We ran r2SCAN on K2Tl2ZnF6 (C2/m) and found that its r2SCAN gap without the coupling is 3.88 eV. We ran r2SCAN on hexagonal BaZnOTe (No. 186) and found that its r2SCAN gap without the coupling is 2.41 eV. We ran r2SCAN on tetragonal Ra3Ti2O7 (No. 139) and found that its r2SCAN gap without the coupling is 2.21 eV. When cubic NaCu3TiS4 (No. 215) is calculated with r2SCAN, the r2SCAN gap without the coupling is 1.82 eV. We ran r2SCAN on tetragonal Al2SnTe (No. 122) and found that its r2SCAN gap without the coupling is 1.38 eV. When C17H14FNO3 (P21) is calculated with r2SCAN, the r2SCAN gap without the coupling is 4.22 eV. When orthorhombic Sr2(AsO4)Br (No. 57) is calculated with r2SCAN, the r2SCAN gap without the coupling is 4.46 eV. We ran r2SCAN on monoclinic C12H9Cl2N5OZn2 (No. 15) and found that its r2SCAN gap without the coupling is 3.41 eV. We ran r2SCAN on cubic Cs2RbIrCl6 (No. 225) and found that its r2SCAN gap without the coupling is 2.47 eV. When cubic Mg4B6O13 (No. 217) is calculated with r2SCAN, the r2SCAN gap without the coupling is 5.57 eV. We ran r2SCAN on monoclinic Li3SnSiO4(BO3) (No. 11) and found that its r2SCAN gap without the coupling is 4.49 eV. When monoclinic RbTl2SbO4 (No. 8) is calculated with r2SCAN, the r2SCAN gap without the coupling is 2.68 eV. When rhombohedral Sr3AgSbO6 (No. 167) is calculated with r2SCAN, the r2SCAN gap without the coupling is 2.47 eV. When orthorhombic Rb2Ag2HfSe4 (No. 21) is calculated with r2SCAN, the r2SCAN gap without the coupling is 2.14 eV. When Pd2S3 (Cmcm) is calculated with r2SCAN, the r2SCAN gap without the coupling is 0.37 eV. When triclinic Sr4Pd4O11 (No. 1) is calculated with r2SCAN, the r2SCAN gap without the coupling is 0.06 eV. We ran r2SCAN on Na2AgAsO4 (Pmn21) and found that its r2SCAN gap without the coupling is 2.04 eV. We ran r2SCAN on orthorhombic CaSbF5 (No. 57) and found that its r2SCAN gap without the coupling is 5.28 eV. We ran r2SCAN on monoclinic Mg2ScO2(PO4) (No. 15) and found that its r2SCAN gap without the coupling is 5.31 eV. When rhombohedral Ba2PbAs2O6 (No. 166) is calculated with r2SCAN, the r2SCAN gap without the coupling is 2.99 eV. We ran r2SCAN on orthorhombic KAl(CO3)(OH)2 (potassium aluminum hydroxycarbonate) (No. 63) and found that its r2SCAN gap without the coupling is 5.99 eV. We ran r2SCAN on orthorhombic C8H20N2O2Sn (No. 41) and found that its r2SCAN gap without the coupling is 3.93 eV. We ran r2SCAN on monoclinic K2NaAsO4 (No. 11) and found that its r2SCAN gap without the coupling is 4.42 eV. We ran r2SCAN on triclinic C6H3O2NCl2 (No. 2) and found that its r2SCAN gap without the coupling is 2.40 eV. We ran r2SCAN on monoclinic AgVF6 (No. 12) and found that its r2SCAN gap without the coupling is 1.10 eV. We ran r2SCAN on monoclinic C6H10N4 (No. 14) and found that its r2SCAN gap without the coupling is 3.08 eV. When Fr3NaBr4 (Cmmm) is calculated with r2SCAN, the r2SCAN gap without the coupling is 4.08 eV. We ran r2SCAN on monoclinic K(F2)2(HF2) (No. 12) and found that its r2SCAN gap without the coupling is 3.17 eV. We ran r2SCAN on monoclinic Cs2AlP3O10 (No. 14) and found that its r2SCAN gap without the coupling is 5.48 eV. We ran r2SCAN on rhombohedral RbSb(SO4)2 (No. 155) and found that its r2SCAN gap without the coupling is 4.34 eV. When cubic Sr2PtHfO6 (No. 225) is calculated with r2SCAN, the r2SCAN gap without the coupling is 2.37 eV. We ran r2SCAN on cubic RbHgTlTe (No. 216) and found that its r2SCAN gap without the coupling is 1.55 eV.